DFT results

| compound | symmetry | case | method | remark | result |
|---|---|---|---|---|---|
| m-HfO₂ | - | F_{O}–Zr_{Hf} complex, charge 0, spin 1/2, on the O site with 3 Hf at a mean 2.08 Å, about C1 symmetry, nucleus: Hf with 7 O at 2.06 to 2.24 Å, 3.36 Å from the atom with the most spin | r²SCAN on HSE06 geometries | - | Voronoi spin population of the atom 0.069 electrons |
| diamond cubic Si | - | Ag_{Si}–Hᵢ complex, charge 0, spin 1, about C3v symmetry, nucleus: Si with 4 Si at 2.35 to 2.36 Å, 5.8 Å from the atom with the most spin, mean of 6 alike | HSE06 | not fully relaxed | Voronoi spin population of the atom 0.014 electrons; site-projected net spin of s character (PAW sphere) 0.001 electrons; p-orbital spin population in the atom's PAW sphere 0.006 electrons |
| rutile SnO₂ | - | Cd_{Sn} defect, charge +1, spin 3/2, about C1 symmetry, nucleus: Sn with 6 O at 2.06 to 2.07 Å, 3.92 Å from the atom with the most spin, mean of 2 alike | HSE06 | - | Voronoi spin population of the atom -0.002 electrons; site-projected net spin of s character (PAW sphere) -0.003 electrons; p-orbital spin population in the atom's PAW sphere -0.002 electrons; d-projected spin magnetization within the atom's PAW sphere 0.004 electrons; atomic f spin population ρf (PAW sphere) 0.001 electrons |
| cubic Y₂O₃ | - | Hf_{Y} defect, charge 0, spin 1/2, on the Y site with 6 O at a mean 2.28 Å, about C1 symmetry, nucleus: Y with 6 O at 2.24 to 2.38 Å, 3.82 Å from the atom with the most spin | r²SCAN on HSE06 geometries | - | Voronoi spin population of the atom 0.154 electrons |
| 4H-SiC | - | B_{Si}–Mg_{Si} complex, 4H polytype, charge +1, spin 1, on the quasi-cubic site of Si and the quasi-cubic site of Si, about C1 symmetry, nucleus: C with 3 Si at 1.86 to 1.87 Å and 1 Mg at 2.19 Å, 3.37 Å from the atom with the most spin | r²SCAN on HSE06 geometries | - | Voronoi spin population of the atom 0.393 electrons |
| monoclinic ZnGaInO₄ | P2/m, no. 10 | W_{In}–V_{Zn} complex, Ga and Zn ordered in rows, charge 0, spin 1/2, on the In site with 6 O at a mean 2.19 Å, about C1 symmetry, nucleus: W with 7 O at 1.87 to 2.60 Å, part of the defect and with the most spin | HSE06 | sensitive to the k-mesh | Voronoi spin population of the atom 0.757 electrons; site-projected net spin of s character (PAW sphere) 0.045 electrons; p-orbital spin population in the atom's PAW sphere 0.002 electrons; d-projected spin magnetization within the atom's PAW sphere 0.743 electrons |
| HfSiO4 | I41/amd | B on Si's site next to interstitial H, charge +1, spin 1/2, about C1 symmetry, nucleus: O with 1 Si at 1.63 Å and 2 Hf at 2.09 to 2.33 Å, 2.87 Å from the atom with the most spin | r²SCAN on HSE06 geometries | - | Voronoi spin population of the atom 0.022 electrons |
| anatase (TiO₂) | - | Al_{Ti}–F_{O} complex, charge +1, spin 1/2, about C1 symmetry, nucleus: F with 1 Al at 1.90 Å and 2 Ti at 2.12 to 2.29 Å, part of the defect, 2.6 Å from the atom with the most spin | HSE06 | a lower, rearranged state exists | Voronoi spin population of the atom 0.011 electrons; p-orbital spin population in the atom's PAW sphere 0.009 electrons |
| 2H-AlN | - | Sb_{N} defect, charge -1, spin 1/2, about Cs symmetry, nucleus: Sb with 4 Al at 2.36 to 2.41 Å, part of the defect, 2.41 Å from the atom with the most spin | r²SCAN on HSE06 geometries | - | Voronoi spin population of the atom -0.001 electrons |
| hexagonal La₂O₃ | P3̄m1, no. 164 | Al_{La}–Y_{La} complex, charge -1, spin 1/2, about Cs symmetry, nucleus: La with 7 O at 2.34 to 2.74 Å, 3.98 Å from the atom with the most spin, mean of 2 alike | r²SCAN on HSE06 geometries | - | Voronoi spin population of the atom 0.007 electrons |
| cubic GaAs | - | Cr_{Ga} defect, charge -1, spin 2, about Cs symmetry, nucleus: Cr with 4 As at 2.48 to 2.51 Å, part of the defect and with the most spin | r²SCAN on HSE06 geometries | - | Voronoi spin population of the atom 3.851 electrons |
| alpha-quartz SiO₂ | P3₂21, no. 154 | Ge_{Si}–Cuᵢ complex, charge 0, spin 1/2, about C1 symmetry, nucleus: Si with 4 O at 1.61 to 1.62 Å, 2.78 Å from the atom with the most spin | PBEsol on HSE06 geometries | this charge is never the stable one | Voronoi spin population of the atom 0.007 electrons |
| HfZrO4 | Pc | Ga on Hf's site next to W on Hf's site, polar orthorhombic phase, Hf and Zr in alternate (001) planes, charge -1, spin 1, about C1 symmetry, nucleus: Zr with 7 O at 2.08 to 2.29 Å, 3.38 Å from the atom with the most spin | HSE06 | - | Voronoi spin population of the atom 0.006 electrons; site-projected net spin of s character (PAW sphere) 0.003 electrons; d-projected spin magnetization within the atom's PAW sphere 0.005 electrons |
| zinc-blende Si₀.₅Ge₀.₅ | - | Pd_{Si} defect, an ordered alloy, charge -1, spin 1/2, about C1 symmetry, nucleus: Si with 4 Ge at 2.39 to 2.41 Å, 3.91 Å from the atom with the most spin | DD-PBE0 on HSE06 geometries | not the lowest state that a search found; the ground state is unsure; sensitive to the k-mesh | Voronoi spin population of the atom 0.027 electrons |
| cubic diamond (C) | - | Pd_{C} defect, charge +1, spin 1/2, about C3v symmetry, nucleus: C with 3 C at 1.49 Å and 1 Pd at 1.86 Å, with the most spin | r²SCAN on HSE06 geometries | - | Voronoi spin population of the atom 0.431 electrons |
| 3C-GaP | - | Hf_{Ga} defect, charge -1, spin 1, about C3v symmetry, nucleus: Ga with 4 P at 2.35 to 2.36 Å, 7.73 Å from the atom with the most spin, mean of 6 alike | PBEsol on HSE06 geometries | - | Voronoi spin population of the atom 0.007 electrons |